PBEsol predicts that the (11-20) surface plane of Zr2IrAuSn2 in R3m, #160 (4.5 Å film) has an electron affinity χ of 4.03 eV.
PBE gives TiTaCo6 in P4/mmm, #123 an electronic DOS in a window of about ±0.4 eV centered on the Fermi energy of 1.051 states/eV per atom, an electron spin polarization in an energy window around EF of -55.02 % and a maximum spin magnetic moment on a single atom of 1.073 μB.
PBEsol predicts that ordered Cs0.75Rb1.25O in Cm, #8 (remark: doubtful) has a harmonic mean of the directional hole effective masses of 2.996 m0.
PET-MAD-S 1.6 (machine-learned potential) gives the (111) surface plane of molybdenum (Mo) (3.6 Å film) a surface formation energy of 3.22 J/m^2. In the lab, Mo (bcc, Im-3m) shows a mean surface energy of 2.2 J/m².
PBEsol gives a neutral Cl vacancy in sodium chloride (NaCl) (32-atom cell) a net magnetic moment of the simulation cell (spin only) of 1 μB and a maximum spin magnetic moment on a single atom of 0.014 μB.
rSCAN predicts that a substitutional N impurity at the O site (site 3 of 4) in Mg5ZnO6 in P2/m, #10 (8.33% N) has a net magnetic moment of the simulation cell (spin only) of 1 μB and a maximum spin magnetic moment on a single atom of 0.440 μB.
PBEsol gives the (110) surface plane of aluminum arsenide (AlAs) (12.2 Å film) an electron affinity χ of 4.36 eV. In experiments on AlAs (zincblende, F-43m), the electron affinity is 3.5 eV (298 K).
PBE predicts that the (11-20) surface plane of ordered Cd0.5Hg0.5Se0.25Te0.75 in R3m, #160 (4.6 Å film) has an ionization energy of 5.31 eV.
PBEsol gives the (010) surface plane of ordered CsO3Br0.5Cl0.5 in Cm, #8 (6.4 Å film) a surface formation energy of 0.15 J/m^2.
CHGNet 0.3.0 (machine-learned potential) predicts that the (010) surface plane of ordered GeSe0.5Te0.5 in Cm, #8 (6.1 Å film) has a surface formation energy of 0.18 J/m^2.
MS2 gives ordered Sn0.5Si0.5C in P-4m2, #115 a volume per atom of 12.9 Å3/atom.
HSE06 gives the (11-20) surface plane of wurtzite boron nitride (7.6 Å film) an ionization energy of 7.52 eV.